Calculated properties

compound & symmetry & case & method & result \\
\hline
Sr₃Al₃Si₂SbO₁₄ & No. 150 & (0001) in-plane biaxial strain of +1.5% & rSCAN & calculated Eg (direct) 4.774 eV \\
KSrP & No. 129 & - & TASK & E_onset (α = 10 μm⁻¹) 3.749 eV; reflectance (589 nm) 12.88 %; index of refraction at 589 nm 2.120; extinction coefficient at 589 nm 0.000; index of refraction at 193 nm 1.424; extinction coefficient at 193 nm 1.434 \\
ordered Mg₀.₅Cd₁.₅TaPd₉ & No. 107 & - & HSE06 hybrid DFT & atomic volume 15.6 Å^3/atom \\
Mg₂BeCd₃S₆ & No. 156 & - & DFT (PBEsol) & Debye temperature ΘD from the average sound velocity 257.5 K \\
Bi₂OS₂ & No. 14 & - & HSE06 hybrid DFT & avg. 1NN shell distance (Bi site) 2.365 Å \\
Ta₂Ni₅Pd₅ & No. 47 & - & LDA (VWN) & N(E) within ~0.4 eV of EF 0.782 states/eV per atom \\
Hg₃Zn₃SSe₅ & No. 156 & - & vdW-DF-cx & ΔEf -0.41 eV atom⁻¹ \\
Sr₂NiO₄ & No. 227 & - & HSE06 hybrid DFT & net spin moment 0.57 μ_B/atom \\